Calculated properties

We ran revPBE on tetragonal Zn₃Mn in P4/mmm, #123 ((100) biaxial strain, ε = +1.5%) and found that its density of states within about 0.4 eV of the Fermi energy is 0.442 states/eV per atom and its largest on-site spin moment is 3.142 μB. Experimentally, unstrained Zn3Mn (α) has an ordered moment of 2.5 μB (for Mn, neutron diffraction).
We ran GGA-PBE on orthorhombic Nb₃ZrO₈ in Cmmm, #65 and found that its density of states within about 0.4 eV of the Fermi energy is 0.564 states/eV per atom.
When hexagonal ScB₂As₃ in P6̄m2, #187 (lattice fixed to that of AlB₂As₃) is calculated with PBE+D3(BJ), the density of states within about 0.4 eV of the Fermi energy is 0.444 states/eV per atom.
When tetragonal Nb₃P in I4̄2m, #121 (P = 10 GPa) is calculated with r²SCAN (remark: doubtful: the average over energy may be far from the value at the Fermi level itself, and can even change the other way), the density of states within about 0.4 eV of the Fermi energy is 0.761 states/eV per atom.
When PtSSe in P-3m1 (P-3m1 order with 12% unlike pairs) is calculated with LDA (remark: doubtful), the density of states within about 0.4 eV of the Fermi energy is 0.221 states/eV per atom.
We ran r²SCAN on β-pyrochlore Os₂CsO₆ (+3% (001) biaxial strain, out-of-plane dimension fixed) and found that its density of states within about 0.4 eV of the Fermi energy is 0.656 states/eV per atom, its strain-induced change in total energy is 25.52 meV atom⁻¹ and its mean in-plane stress σ∥ (positive = tensile) is 9.038 GPa.
We ran GGA-PBE on trigonal Sn₃Cu₂Ni₆Pd in P3̄m1, #164 (P = 6 GPa) and found that its density of states within about 0.4 eV of the Fermi energy is 0.569 states/eV per atom.
When orthorhombic MoGeSi in Pmc2₁, #26 is calculated with GGA-PBE, the density of states within about 0.4 eV of the Fermi energy is 0.124 states/eV per atom.
When cubic Si₈Ge₇C in F4̄3m, #216 ((001) biaxial strain, ε = +1%) is calculated with LDA, the density of states within about 0.4 eV of the Fermi energy is 0.081 states/eV per atom, the strain-induced change in total energy is 1.959 meV atom⁻¹ and the mean in-plane stress σ∥ (positive = tensile) is 1.632 GPa.
When Zr10AlIn6Sn in P-31m is calculated with LDA, the density of states within about 0.4 eV of the Fermi energy is 0.998 states/eV per atom.
When γ′-Fe₄C in Pm3̄m, #221 (ferromagnetic order) is calculated with GGA-PBE, the density of states within about 0.4 eV of the Fermi energy is 0.980 states/eV per atom, the spin polarization near the Fermi level is -51.16 % and the largest on-site spin moment is 3.038 μB.
We ran GGA-PBE on orthorhombic Sn₂MnZr in Pmm2, #25 (↑↓↑↓ spin stacking of (100) planes) and found that its density of states within about 0.4 eV of the Fermi energy is 0.699 states/eV per atom, its largest on-site spin moment is 4.047 μB and its energy difference ΔE with respect to the ferromagnetically initialised state is 27.48 meV per Mn atom.
We ran GGA-PBEsol on SrLiSn in P63/mmc (+0.5% biaxial strain in the (0001) plane) (remark: doubtful) and found that its density of states within about 0.4 eV of the Fermi energy is 0.220 states/eV per atom.
When trigonal TiW₃S₃Se₅ in P3m1, #156 is calculated with GFN1-xTB (tight binding), the density of states within about 0.4 eV of the Fermi energy is 0.310 states/eV per atom, the arithmetic mean of the Voigt and Reuss shear moduli is 25.89 GPa, the E_Hill is 67.26 GPa, the C11 is 167.2 GPa, the C12 is 31.16 GPa and the C13 is 14.77 GPa.
We ran LDA on trigonal Sn₆Cu₂Ag₃Co in P3̄m1, #164 (+1% [112̄0] uniaxial strain) and found that its density of states within about 0.4 eV of the Fermi energy is 0.463 states/eV per atom.
When orthorhombic arsenic in Cmce, #64 (P = 2 GPa) is calculated with LDA, the density of states within about 0.4 eV of the Fermi energy is 0.153 states/eV per atom.
We ran LDA on hexagonal W₃HfC₂ in P6₃/mmc, #194 ((0001) biaxial strain, ε = -1%) and found that its density of states within about 0.4 eV of the Fermi energy is 0.701 states/eV per atom.
When tetragonal Al₈NiCuMo₂ in P4/mmm, #123 is calculated with WC, the density of states within about 0.4 eV of the Fermi energy is 0.196 states/eV per atom.
When monoclinic Hf₅N₅O₂ in C2/m, #12 ((001) biaxial strain, ε = -1.6%) is calculated with GGA-PBE, the density of states within about 0.4 eV of the Fermi energy is 0.103 states/eV per atom, the strain-induced change in total energy is 10.33 meV atom⁻¹ and the mean in-plane stress σ∥ (positive = tensile) is -8.833 GPa.
When trigonal VNb₄RuN₆ in P3m1, #156 is calculated with LDA, the density of states within about 0.4 eV of the Fermi energy is 0.539 states/eV per atom.
When monoclinic Ge₆SiC₅ in Cm, #8 (P = 4 GPa) is calculated with GGA-PBEsol, the density of states within about 0.4 eV of the Fermi energy is 0.199 states/eV per atom.
When rhombohedral MoSi₇C₈ in R3m, #160 (P = 4 GPa) is calculated with GFN1-xTB (tight binding), the density of states within about 0.4 eV of the Fermi energy is 0.194 states/eV per atom.
We ran GGA-PBEsol on WHfO4 in Pnc2 and found that its density of states within about 0.4 eV of the Fermi energy is 0.572 states/eV per atom.
We ran r²SCAN on hexagonal Mo₂W₅N₇ in P6̄m2, #187 (-2% [0001] uniaxial strain) and found that its density of states within about 0.4 eV of the Fermi energy is 0.506 states/eV per atom, its strain-induced change in total energy is 6.753 meV atom⁻¹ and its uniaxial stress (+ tensile, − compressive) is -10.82 GPa.